First-principles data

LiSe8 [C2/m] by r2SCAN+D3(BJ) -> lowest optical phonon frequency at Γ (imaginary shown as negative) -25.63 cm⁻¹
In5Al3P4Sb4 [R3m] by DFT-LDA (remark: doubtful: it includes the strain energy of another functional's geometry) -> enthalpy of formation -0.18 eV atom⁻¹
SbBr3 [P-1] by rVV10 -> theoretical band gap 2.04 eV
CaTi2Pt2 [I4/mmm] by rVV10 -> enthalpy of formation -0.80 eV atom⁻¹
ordered PbGe0.25Sn0.75 [P2] by HSE06 hybrid DFT -> theoretical band gap 0.00 eV
KMgZnBO3Br2 [R3] by HSE06 hybrid DFT (remark: without LO-TO splitting) -> highest Γ-point phonon frequency 1283 cm⁻¹
Pb2TiNbO6 [P4/mmm], +2% biaxial strain in the (001) plane, other dimensions held by HISS -> theoretical band gap 0.00 eV
VNbWC3 [I4mm], +0.5% uniaxial strain along [100] by r2SCAN meta-GGA (remark: without LO-TO splitting) -> highest Γ-point phonon frequency 754 cm⁻¹
ordered YSb0.2P0.8 [Immm] by MACE-MPA-0 (machine-learned potential) (remark: without LO-TO splitting) -> highest Γ-point phonon frequency 288 cm⁻¹
Sr2ScNbO6 [R-3] by HSE06 hybrid DFT -> theoretical lowest direct band-gap energy E_dir 4.737 eV
ordered CdS0.25Se0.75 [R3m] by DFT-LDA -> enthalpy of formation -0.56 eV atom⁻¹
Hf3ZrGe4Sb4 [I4mm], at 3 GPa by r2SCAN meta-GGA (remark: without LO-TO splitting) -> highest Γ-point phonon frequency 227 cm⁻¹
MgSnTeO6 [P312] by MACE-MPA-0 (machine-learned potential) -> enthalpy of formation -1.76 eV atom⁻¹
ScInAuAl [Pmmm], on the lattice of ScInGaAl by TM -> average DOS within approximately ±0.2 eV of the Fermi level 0.425 states/eV per atom
InGaAlVAs4 [Pm], +1.6% uniaxial strain along [100] by PBEsol+DMFT -> theoretical band gap 0.25 eV
CaZrB4 [P6/mmm] by r2SCAN meta-GGA -> theoretical band gap 0.00 eV